Formula; Space group; Case; Functional; Computed minimum vertical band gap [eV]; lab value
β-Ga₂O₃; No. 12; +1% axial strain in the [010] direction; PBE0; 4.858; unstrained Ga2O3 (β, C2/m): smallest direct gap 4.9 eV (ARPES)